| Crystal | Space group | System | Functional | Remark | Result | expt. |
|---|---|---|---|---|---|---|
| Sb<sub>2</sub>Te<sub>3</sub> | R-3m, no. 166 | at a (0001) biaxial strain of -1% | HSE06 hybrid DFT | - | calculated max. energy gap near E<sub>F</sub> 0.283 eV; calculated energy gap between occupied and unoccupied states 0.283 eV | unstrained Sb2Te3 (rhombohedral, R-3m): band gap = 0.3 eV |
| PbSnO<sub>2</sub> | P4/nmm, no. 129 | two-dimensional (2D) nanosheet, thickness of 5 layers | HSE06@PBE | doubtful | electron affinity (EA) 2.6 eV | - |